wurtzite ZnO (P63mc), S on O's site next to S on O's site, charge +1, spin 1/2, about Cs symmetry, nucleus: Zn with 3 O at 1.94 to 1.95 Å and 1 S at 2.29 Å, 2.29 Å from the atom with the most spin, mean of 2 alike / PBEsol on HSE06 geometries (remark: this charge is never the stable one; the isotropic part lacks core polarization) / ⁶⁷Zn isotropic hyperfine interaction A_iso: -4.60 MHz / axial component (A∥ − A_iso)/2 of the ⁶⁷Zn hyperfine tensor: -0.83 MHz